{"compound": "B8 BaO", "system": "+1% isotropic strain within the (0001) plane", "method": "rigid-ion Morse (force field)", "energy relative to the unstrained structure [meV per atom]": 1.343, "mean in-plane normal stress in the tension-positive convention [GPa]": 1.016}
{"compound": "WMoTe4", "system": "sheet, +2.4% biaxial strain in its plane", "method": "Stillinger-Weber (force field)", "energy relative to the unstrained structure [meV per atom]": 13.28, "average in-plane stress σ_2D (+ tensile, − compressive) [N/m]": 2.291}
{"compound": "orthorhombic NiGe", "system": "shear strain of +2.25% between the [001] and [010] directions", "method": "SevenNet-l3i5 (machine-learned potential)", "energy relative to the unstrained structure [meV per atom]": 0.968, "τ [GPa]": 1.011}
{"compound": "trigonal Hf3TaNb2C6", "space_group": "P-3m1", "system": "-1.2% isotropic strain within the (11-20) plane", "method": "PET-MAD-S 1.6 (machine-learned potential)", "energy relative to the unstrained structure [meV per atom]": 5.541, "mean in-plane normal stress in the tension-positive convention [GPa]": -6.493}